First-principles data

We ran r2SCAN+rVV10 on PdSe2Cl6 (P-1) and found that its magnetic moment is 0.00 Bohr magnetons per atom.

We ran DFT-HSE06 on Mn2O3 (R-3, no. 148) and found that its magnetic moment is 0.00 Bohr magnetons per atom.

We ran DFT-PBE on SmPt2B (P6222, no. 180) (remark: 4f moments left out) and found that its magnetic moment is 0.00 Bohr magnetons per atom.

We ran DFT-r2SCAN on RbPbBi (C2221, no. 20) and found that its magnetic moment is 0.00 Bohr magnetons per atom.